HSE06 on r²SCAN geometries predicts that an additional Pb atom in organosilicate glass (SiCOH) with a 25% fraction of CH<sub>2</sub> bridging groups (defect charge 0, ensemble average over cells) (remark: not checked against measurements; the glass is a bond-switching model; a lower path may be missing) has a barrier to diffuse 10 Å from its lowest-energy site of 1.99 eV. PBEsol on r²SCAN geometries gives an extra Ag atom in hydrogenated amorphous silicon carbide (SiC:H) with 42% H (defect charge 0, ensemble average over cells) (remark: not checked against measurements; the glass is a bond-switching model; charge or spin leaves the guest in some cells) a barrier to diffuse 10 Å from its lowest-energy site of 1.15 eV. HSE06 on r²SCAN geometries gives Ni interstitial in a-Ta<sub>2</sub>O<sub>5</sub> (defect charge 0, ensemble average over cells) (remark: not checked against measurements; a learned potential made the glass) a barrier to diffuse 10 Å from its lowest-energy site of 1.24 eV. DD-PBE0 on r²SCAN geometries predicts that an extra Ag atom in amorphous HfSiO4 (charge 0, mean over cells) (remark: not checked against measurements; a learned potential made the glass; charge or spin leaves the guest in some cells) has a barrier to diffuse 10 Å from its lowest-energy site of 1.23 eV. PBEsol on r²SCAN geometries gives Pd interstitial in a-Si<sub>3</sub>N<sub>4</sub> (defect charge 0, ensemble average over cells) (remark: not checked against measurements; a learned potential made the glass; the guest binds to a flaw of the glass in some cells; the glass settles at the lowest site, which raises the barrier) a barrier to diffuse 10 Å from its lowest-energy site of 2.60 eV. HSE06 on r²SCAN geometries gives Mg interstitial in a-La<sub>2</sub>Si<sub>2</sub>O<sub>7</sub> (defect charge +2, ensemble average over cells) (remark: not checked against measurements; a learned potential made the glass; a lower path may be missing; the glass settles at the lowest site, which raises the barrier) a barrier to diffuse 10 Å from its lowest-energy site of 3.00 eV. PBEsol on r²SCAN geometries gives an extra La atom in amorphous Ga2O3 (charge +3, mean over cells) (remark: not checked against measurements; a learned potential made the glass) a barrier to diffuse 10 Å from its lowest-energy site of 3.52 eV.